Simulation summary

compound; space group; case; functional; result
Y4PdNi; C2/c; (001) surface, 7.7 Å film; r2SCAN; "mean NN distance 2.754 Å; film thickness (nucleus to nucleus) 5.941 Å; shortest interatomic distance 2.642 Å"
(010) Ba2SiO2S2 surface; P2_1/m; 6.1 Å film; HSE06; "mean NN distance 2.017 Å; film thickness (nucleus to nucleus) 3.831 Å; shortest interatomic distance 1.609 Å"
(010) RbK2SnSb3 surface; Cm; 4.3 Å film; PBEsol; "mean NN distance 3.073 Å; film thickness (nucleus to nucleus) 4.330 Å; shortest interatomic distance 2.710 Å"
(11-20) MgLa2HfO6 surface; R-3; 11.4 Å film; HSE06; "mean NN distance 2.091 Å; film thickness (nucleus to nucleus) 10.53 Å; shortest interatomic distance 1.942 Å"
(110) In5S7 surface; C2/m; 7.2 Å film; r2SCAN; "mean NN distance 2.472 Å; film thickness (nucleus to nucleus) 6.609 Å; shortest interatomic distance 2.366 Å"
(010) Rh5Al surface; Cmmm; 11.4 Å film; r2SCAN; "mean NN distance 2.639 Å; film thickness (nucleus to nucleus) 9.367 Å; shortest interatomic distance 2.614 Å"
(110) Ti4Co5Cu surface; P4/mmm; 8.4 Å film; r2SCAN; "mean NN distance 2.388 Å; film thickness (nucleus to nucleus) 6.734 Å; shortest interatomic distance 2.274 Å"
(11-20) KNaTeBr6 surface; P312; 3.7 Å film; r2SCAN; "mean NN distance 2.759 Å; film thickness (nucleus to nucleus) 2.728 Å; shortest interatomic distance 2.671 Å"
(11-20) ZrPdAg surface; P6_3/mmc; 4.7 Å film; r2SCAN; "mean NN distance 2.624 Å; film thickness (nucleus to nucleus) 3.114 Å; shortest interatomic distance 2.547 Å"
Cs2LiIrBr6; P-3m1; (11-20) surface, 14.9 Å film; HSE06; "mean NN distance 2.736 Å; film thickness (nucleus to nucleus) 14.76 Å; shortest interatomic distance 2.484 Å"
(100) ZnIn2SnSb4 surface; I-42m; 9.6 Å film; r2SCAN; "mean NN distance 2.760 Å; film thickness (nucleus to nucleus) 9.852 Å; shortest interatomic distance 2.712 Å"
Ti2VSn; -; (110) film, about 12 Å thick (on the ordered crystal's own axes), with Pb for the outermost Sn; PBEsol; "mean NN distance 2.669 Å; out-of-plane distance between the outermost atoms 10.34 Å; distance from a substituent to the closest unsubstituted atom of the slab 2.920 Å"
(11-20) In4AlN3P2 surface; R3m; 7.3 Å film; r2SCAN; "mean NN distance 2.153 Å; film thickness (nucleus to nucleus) 7.031 Å; shortest interatomic distance 1.806 Å"
SnGe4C; Cm; (010) surface, 5.7 Å film; r2SCAN; "mean NN distance 2.180 Å; film thickness (nucleus to nucleus) 5.036 Å; shortest interatomic distance 1.879 Å"
(10-10) Ca4RhAu3 surface; R-3m; 7.2 Å film; r2SCAN; "mean NN distance 2.917 Å; film thickness (nucleus to nucleus) 5.871 Å; shortest interatomic distance 2.702 Å"
(101) SrGaAlS4 surface; P4/nbm; 9.2 Å film; HSE06; "mean NN distance 2.311 Å; film thickness (nucleus to nucleus) 8.476 Å; shortest interatomic distance 2.101 Å"
Ir8Al; I4/mmm; (001) surface, 5.8 Å film; r2SCAN; "mean NN distance 2.637 Å; film thickness (nucleus to nucleus) 3.785 Å; shortest interatomic distance 2.599 Å"
Sc3AuAl2; P4/mmm; (110) surface, 7.2 Å film; r2SCAN; "mean NN distance 2.864 Å; film thickness (nucleus to nucleus) 5.087 Å; shortest interatomic distance 2.754 Å"
(001) ScTaO4 surface; P2_1; 5.1 Å film; r2SCAN; "mean NN distance 1.970 Å; film thickness (nucleus to nucleus) 4.268 Å; shortest interatomic distance 1.930 Å"
(110) Fe2PtAl3 surface; P4/mmm; 8.2 Å film; PBEsol; "mean NN distance 2.492 Å; film thickness (nucleus to nucleus) 6.529 Å; shortest interatomic distance 2.449 Å"
(100) V6Mo surface; C2/m; 4.4 Å film; r2SCAN; "mean NN distance 2.286 Å; film thickness (nucleus to nucleus) 3.300 Å; shortest interatomic distance 2.229 Å"
KCrSeTe; R3m; (11-20) surface, 7.9 Å film; r2SCAN; "mean NN distance 2.702 Å; film thickness (nucleus to nucleus) 6.826 Å; shortest interatomic distance 2.419 Å"
(001) Ti2Sn surface; Pnma; 4.3 Å film; r2SCAN; "mean NN distance 2.770 Å; film thickness (nucleus to nucleus) 3.033 Å; shortest interatomic distance 2.709 Å"
(11-20) AuSnAs surface; P3m1; 3.9 Å film; r2SCAN; "mean NN distance 2.594 Å; film thickness (nucleus to nucleus) 1.928 Å; shortest interatomic distance 2.562 Å"